Compound, Space group, System, Functional, Remark, Result
C, Fd-3m, "interstitial C next to interstitial H, in its lowest form at each charge", DD-r²SCAN, -, transition level above valence band (+1/0) 1.07 eV; pressure coefficient of the transition level's height above the valence band (+1/0) 1 meV/GPa; pressure coefficient of the transition level's depth below the conduction band (+1/0) 4 meV/GPa
Al7BN8, "Cm, #8", "interstitial phosphorus, atomically ordered alloy, growth limit most favourable to defect formation, phosphorus chemical potential of 0 eV measured from the element", r²SCAN with HSE06 band edges, a lower state may be missing; an unsure finite-size correction; not checked against measurements, formation energy with Fermi level at valence band top (charge +3) -3.60 eV; formation energy with Fermi level in mid gap 4.02 eV
gas-phase dissociative electron attachment e⁻ + InCl2(dmp) → InCl2 + dmp⁻, -, dmp: 3-dimethylaminopropyl, r²SCAN-D4//ωB97X-D3(BJ), not checked against measurements, thermochemical threshold energy at 0 K 3.37 eV
gas-phase reaction MoF4 + H2 → MoHF3 + HF, -, -, ωB97M(2)//PBE0-D3(BJ), not checked against measurements, reaction enthalpy at 298 K 68.5 kJ/mol
isolated neutral Cr–Cs diatomic system, -, "lowest-energy electronic solution found, vs. two non-interacting atoms", scalar-relativistic MP2, "not checked against measurements; less sure, as one determinant describes the pair poorly", interaction energy (3 Å apart) -0.167 eV
β-Si3N4, -, "iridium incorporated on the silicon sublattice, net spin moment: 1 μB for charge -2, 0 μB for charge -3, metastable defect configuration for charge -2", HSE06, the spin is unsure; such energies were too low in their lab check, vertical emission energy if radiative (electron capture at charge -2) 0.51 eV; vertical photoionization energy (electron release from charge -3) 3.02 eV; vertical emission energy if radiative (hole capture at charge -3) 2.75 eV; vertical photoionization energy (hole release from charge -2) 5.26 eV
Ru(0001)-(2×2) with 0.25 ML of O in hcp sites, -, "N atom (bonded to 2 C and Si) of intact adsorbed SiMe3(NEt2), adsorbate coverage of 0.99 per nm²", r²SCAN ΔSCF on r²SCAN+rVV10 geometries, "its lab check passed, but had no case like this; the hole is probably overscreened in this small cell", "core-level N 1s binding energy (from the Fermi level, calibrated to one measured line) 398.02 eV"
"free-standing HfO2 slab (parent phase: monoclinic P21/c, orientation: (-111), cation layers: 6)", -, "scandium doping in the innermost layers, 2 Sc in place of Hf plus 1 O vacancy per 44 Å², bare surfaces", one-shot HSE06 on r²SCAN+rVV10 orbitals and geometries, not checked against measurements; the k-mesh can miss a band edge, ionisation energy (face with the higher vacuum level) 7.60 eV; ionisation energy (face with the lower vacuum level) 7.47 eV; electron affinity (face with the higher vacuum level) 2.75 eV; electron affinity (face with the lower vacuum level) 2.62 eV; theoretical band gap (counting any surface states) 4.85 eV
a-InGaZnO4 with OH coverage of 6.9 nm⁻², -, "Hf atom (bonded to 4 Cl, and to 2 O of the surface) of intact adsorbed HfCl4, adsorbate coverage of 0.86 per nm²", r²SCAN ΔSCF on r²SCAN+rVV10 geometries, "its lab check passed, but had no case like this; one small patch, and a learned potential made the glass; the surface is metastable, as it has a lower form; its calibration, in a metal, may not carry over; a bond of the surface opens; less sure for a transition metal in a compound", "core-level Hf 4f7/2 binding energy (from the vacuum level of the adsorbate-free surface, calibrated to one measured line) 21.28 eV"
zinc-blende GaAs, F-43m, "Mn migration by the interstitial mechanism, path: the lowest for long-range travel, charge +2", HSE06, -, migration barrier 0.76 eV
amorphous In-Zn oxide (In:Zn = 1:5), -, "O atom (bonded to 1 In and 4 Zn; 2.95 Å from the defect) at interstitial H (charge -1; as a hydroxyl; nearest metals Zn at 2.3 Å, Zn at 2.3 Å, In at 2.5 Å, Zn at 2.6 Å and Zn at 2.6 Å)", LAK on r²SCAN geometries, "such values missed their lab check; a learned potential made the glass; it may ionize in a larger cell; metals trap two of the electrons, and in HSE06 such forms are almost never as stable as charge +1; includes a lasting rearrangement of the glass; the sign means little, as η is near 1", quadrupole coupling C_Q of ¹⁷O -1.46 MHz
SiC, "F-43m, #216", "struck C lattice atom, 4-fold coordinated by Si, 184 atoms in the cell, 0 K, knock-on direction ≈3° from [111] and 68° from an outward bond vector, Si atom 3.2 Å ahead and 1.6 Å off that line, one run with recoil energy 20.6 eV", r2SCAN, not checked against measurements, potential energy over the perfect crystal's (at the trajectory's highest frame) 17.49 eV
the reaction SiFI3* → SiFI2* + I* on Si-terminated TaSi2(10-12), -, -, RPBE//rev-vdW-DF2, not checked against measurements; the surface itself rearranges, reaction energy (each species adsorbed separately) -1.06 eV
interstitial O2 molecule in 5:1:6 amorphous In-Ga-Zn oxide (ratio In:Ga:Zn), -, "void-edge site that at charge 0 holds triplet O2 bound end-on to Zn, O–Zn = 2.27 Å, distal O not bonded to a metal", HISS, "a learned potential made the glass; not checked against measurements, and a related check on crystals missed; one site in one model", transition level below conduction band (0/-2) 1.04 eV; transition level below conduction band (0/-1) 1.09 eV; transition level below conduction band (-1/-2) 0.98 eV
gas-phase ion-pair formation e⁻ + AuMe(PF3) → Au(PF3)⁺ + CH3⁻ + e⁻, -, -, PBE0-D3(BJ)//ωB97X-D3(BJ), not checked against measurements, thermochemical threshold energy at 0 K 10.59 eV
the reaction SiCl3I* → SiCl3* + I* on Si-terminated hexagonal MoSi2(10-11), -, -, RPBE//rev-vdW-DF2, not checked against measurements; the surface itself rearranges, reaction energy (each species adsorbed separately) -0.63 eV
α-cristobalite SiO2(101) with 4.9 Q³ silanols/nm², -, "In atom (bonded to 3 C, and to O of the surface) of intact adsorbed InEt3, adsorbate coverage of 0.61 per nm²", HSE06 ΔSCF on r²SCAN+rVV10 geometries, not checked against measurements, core-level In 3d5/2 binding-energy shift (relative to In bonded to 3 C in gaseous InEt3) -1.04 eV
gas-phase ion-pair formation e⁻ + BCl2(OMe) → BCl2⁺ + OCH3⁻ + e⁻, -, -, CCSD(T)//ωB97X-D3(BJ), not checked against measurements, thermochemical threshold energy at 0 K 11.66 eV
the reaction CH2NH2* → CH2* + NH2* on Al-terminated Al3Ti(110), -, -, harmonic transition-state theory on r²SCAN+rVV10//rev-vdW-DF2, the same calculation in rev-vdW-DF2 missed its lab check on barriers, "log10 of the forward rate constant in s⁻¹ (200 °C) 0.8; log10 of the forward rate constant in s⁻¹ (300 °C) 3.1; log10 of the forward rate constant in s⁻¹ (400 °C) 4.7; log10 of the backward rate constant in s⁻¹ (300 °C, per site at unit coverages) -5.6"
CH3NHCH2(a) → CH3NHCH(a) + H(a) on the Mo(110) facet, -, -, r²SCAN+rVV10//rev-vdW-DF2, not checked against measurements, reaction energy (each species adsorbed separately) -0.43 eV
the reaction CHOH* → COH* + H* on Si-terminated C49-TiSi2(021) (axes a < c < b), -, -, optB88-vdW//rev-vdW-DF2, the same calculation in rev-vdW-DF2 missed its lab check, activation barrier from the adsorbed reactant 0.91 eV
the second intermediate in the aqueous cleavage of the B-N bond of B(OH)2-NHBH2 (a cluster model of boron nitride) by H3PO4, -, "3 further explicit waters, etchant at 1 mol/L, associative path; at this point: adduct", ωB97M-V/SMD//B3LYP-D4, -, B-N Wiberg bond order (bond to the leaving group) 0.83; intrinsic atomic orbital charge on the central B 0.85 e; intrinsic atomic orbital charge on the leaving N -0.80 e
amorphous Ga-Zn-O with Ga:Zn = 1:2, -, "O atom (bonded to 2 Ga and 2 Zn at 1.87 to 2.45 Å), quenched structure 1, no defects", r2SCAN, such values missed their lab check; a learned potential made the glass, quadrupole coupling C_Q of ¹⁷O -2.22 MHz; field-gradient asymmetry η 0.87
CoSi2, Fm-3m, "free-standing 3.07 nm thick (111) film, 30 atomic layers, both faces Si-terminated and cut 0.77 Å above the next Co layer, with 8.2 H atoms/nm² adsorbed in an ordered layer on the top face", r2SCAN, -, height of H above the film's highest atom 0.95 Å; shortest distance from adsorbed H to Co 1.59 Å; shortest distance from adsorbed H to Si 1.71 Å